DFT results

We ran TM on CoAuCu4Sn6 [P-3m1] (at 5 GPa) and found that its theoretical bandgap energy is 0.00 eV.
We ran HSE06+D3 on AlGa7S8 [P3m1] ((0001)-plane biaxial strain: +1%) and found that its electron effective mass m* is 0.66 m_e.
When Sn3Zn4SiP8 [C2] ((001)-plane biaxial strain: +2.4%) is calculated with DFT-PBEsol, the cell volume per atom is 22.1 Å3/atom.
When Cu3AgNi [Cm] is calculated with DFT-r2SCAN, the average DOS within approximately ±0.2 eV of the Fermi level is 0.419 states/eV per atom.
When Sc3AsS3 [Cm] is calculated with MACE-MPA-0 (machine-learned potential) (remark: without LO-TO splitting), the highest-frequency Γ mode without LO–TO splitting is 374 1/cm.
When Bi2CdBa2 [Cmc21] is calculated with PET-OMat-S (machine-learned potential) (remark: without LO-TO splitting), the highest-frequency Γ mode without LO–TO splitting is 107 1/cm.
We ran SevenNet-0 (machine-learned potential) on Mo4WNb [Cmmm] and found that its E_form is -0.11 eV/atom.
We ran DFT-PBEsol on cubic strontium titanate [Pm-3m] ((111)-plane biaxial strain: -2.4%) and found that its theoretical minimum direct band gap is 2.074 eV. Experimentally, unstrained SrTiO3 (cubic perovskite, Pm-3m) has a smallest direct gap of 3.75 eV.
When Cs2FeBrF6 [I4/mmm] is calculated with DFT-HSE06, the max. atomic spin moment ms is 4.322 μ_B.
When WTiCSi [R3m] is calculated with SOGGA11, the cell volume per atom is 13.6 Å3/atom.
When WC-type molybdenum monocarbide ([1-100] axis strained uniaxially by +1%) is calculated with DFT-HSE06, the theoretical bandgap energy is 0.00 eV. When unstrained MoC (phase not stated) is measured, the band gap is 0 eV (a metal, no gap).
We ran WC on SrO (strontium oxide) [P63/mmc] ((11-20)-plane biaxial strain: +2%) and found that its harmonic average of the effective mass of holes over crystal directions is 0.770 m_e and its optical transition energy (median) is 7.858 eV.
When C12H8AgN5O3 [C2] is calculated with HSE06+D3(BJ), the theoretical bandgap energy is 3.33 eV.
When chalcopyrite zinc silicon phosphide ((110)-plane biaxial strain: -2.4%) is calculated with N12, the cell volume per atom is 17.8 Å3/atom.
When PtBiSe [Pmn21] is calculated with DFT-r2SCAN, the average DOS within approximately ±0.2 eV of the Fermi level is 0.526 states/eV per atom.
When VTiB6 [Cm] is calculated with DFT-r2SCAN, the cell volume per atom is 8.1 Å3/atom.
When SrCsCO3F [P-6m2] ((11-20)-plane biaxial strain: -1%) is calculated with DFT (LDA), the theoretical minimum direct band gap is 4.224 eV.
When Ga2In5Sb7 [R3m] is calculated with SG4, the elastic tensor component C44 is 18.75 GPa, the νH is 0.301, the HV (empirical estimate) is 3.107 GPa, the longitudinal acoustic velocity (polycrystalline average) is 3.572 km s⁻¹, the transverse sound velocity vt of the polycrystalline aggregate is 1.907 km s⁻¹ and the elastic Debye temperature θD is 198.1 K.
When Xe (xenon) [P63/mmc] (at 8 GPa) is calculated with HSE06+D3, the cell volume per atom is 37.1 Å3/atom.
We ran DFT-HSE06 on YAlGeO5 [Pbam] (+1.12% shear strain between [100] and [001]) and found that its theoretical bandgap energy is 5.91 eV.
We ran DFT-PBEsol on FeRu2LaO6 [R3] ((0001)-plane biaxial strain: +2.4%) (remark: doubtful) and found that its energy difference ΔE with respect to the unstrained lattice is 8.286 meV/atom and its average in-plane stress (tensile positive) is 5.048 GPa.
We ran DFT-HSE06 on CoCr2Se4 [C2/m] and found that its theoretical bandgap energy is 0.00 eV.
We ran DFT-r2SCAN on Zn4BeSe2Te3 [R3m] and found that its harmonic average of the effective mass of holes over crystal directions is 0.316 m_e.
When V2MgO2F8 [C2/m] ((001)-plane biaxial strain: +2%) is calculated with r2SCAN+D3(BJ), the energy difference ΔE with respect to the unstrained lattice is 2.119 meV/atom and the average in-plane stress (tensile positive) is 1.588 GPa.